Simulation summary

When the reaction GaCl3(g) → GaCl2* + Cl* (dissociative adsorption; the two halves go to opposite ends of two neighbouring dimers) at whichever two nearby dimer atoms give the lowest path (bare Ge and bare Ge) on clean germanium (001) surface with a 2×1 reconstruction (2.56 nm² cell) is calculated with r2SCAN+rVV10 (remark: other bonds change too), the zero-point correction to the reaction energy (from the separated reactants to the product) is 0.03 eV. When the entrance complex for the RuCl3 + HCl abstraction channel of the gas-phase H + RuCl4 reaction (doublet) is calculated with PW6B95-D3(BJ)//ωB97X-D3(BJ) (remark: not checked against measurements; a ground state's spin is unsure; spin-contaminated), the enthalpy at 298 K relative to the separated reactants is -136.8 kJ/mol. We ran LAK with a full core hole on r2SCAN geometries on an O atom (of a hydroxyl; neighbours Zn at 2.01 Å (which has 4 O), In at 2.29 Å (6 O), In at 2.40 Å (5 O); H at 0.993 Å; 0.99 Å from the defect) at interstitial H (charge +1; as a hydroxyl; nearest metals Zn at 2.3 Å, Zn at 2.3 Å, In at 2.6 Å, Ga at 2.8 Å and In at 3.0 Å) in amorphous phase of In-Ga-Zn-O with 2:1:1 cation stoichiometry (remark: such values missed their lab check; a learned potential made the glass) and found that its shift of the onset of the O K-edge absorption (relative to the same atom without the defect) is 1.81 eV and its shift of the centroid of the O K-edge absorption (relative to the same atom without the defect) is 1.32 eV. When an F atom (in F3Si; bonded to Si; one of 3 alike) of reacted SiF4 (split into F3Si (on N) and F (on Si)) on a-Si3N4 with 4.3 NH2/nm² and 4.3 NH/nm² (coverage 0.86 per nm²) is calculated with r2SCAN on r2SCAN+rVV10 geometries (remark: one small patch, and a learned potential made the glass; the surface is metastable, as it has a lower form; other products may be lower), the Bader charge of F (ground state) is -0.85 e, the Bader charge of F (with the core hole, counting its charge) is -0.02 e, the adsorbate's gain of Bader electrons with the core hole (which overstates the charge transfer) is 0.15 and the range of the initial-state F 1s shifts over the like atoms (highest less lowest) is 0.17 eV. When dissociative electron ionisation of an isolated OH molecule into O⁺, neutral H and 2 outgoing electrons is calculated with r2SCAN-D4//ωB97X-D3(BJ) (remark: not checked against measurements), the thermochemical threshold energy at 0 K is 18.12 eV. When calcium interstitial in amorphous Al2O3 (charge +2, mean over cells' lowest sites) is calculated with r2SCAN meta-GGA (remark: a learned potential made the glass), the Bader charge of Ca is 1.60 e and the net spin moment is 0 μB. We ran DFT (PBEsol) on the band of the Hf-O stretch of OH bonded to Hf (mixed with the bend of OH bonded to Hf; the 2nd highest in wavenumber of 3 such; one mode per cell) at the reacting site before the step Hf-O-H* + ZrCl4 → Hf-O-ZrCl3* + HCl (earlier: HfCl4 binds at O-H and loses Cl as HCl, then H2O replaces the grafted group's Cl with OH, releasing HCl (three times)) on α-cristobalite SiO2(101) with 4.9 single silanols per nm² (1.6 nm² cell) and found that its mean length of the stretching bonds is 1.989 Å. We ran HSE06 ΔSCF on r2SCAN geometries on an O atom (neighbours Ga at 1.84 Å (which has 5 O), Ga at 1.84 Å (4 O), Ga at 2.07 Å (4 O); 2.46 Å from the defect) at an O vacancy holding one H (charge -1; as H on metal; the missing O was bonded to 3 Ga; nearest metals Ga at 1.5 Å, Ga at 1.7 Å, Ga at 1.9 Å, Ga at 3.3 Å and Ga at 3.5 Å) in amorphous Ga-Zn oxide (Ga:Zn = 5:1) (remark: not checked against measurements; a learned potential made the glass; metals trap two of the electrons, and in HSE06 such forms are almost never as stable as charge +1; without the cell's charged background, about 0.2 eV higher per unit of positive charge) and found that its core-level O 1s binding-energy shift (relative to its element's mean in the defect-free film) is -0.38 eV.